DFT results

We ran r2SCAN+rVV10 on the Si_{P} defect in a sheet of CrPO5 (1 of 4 replaced) and found that its calculated largest Eg near the Fermi energy is 1.705 eV and its calculated energy gap between occupied and unoccupied states is 0.000 eV.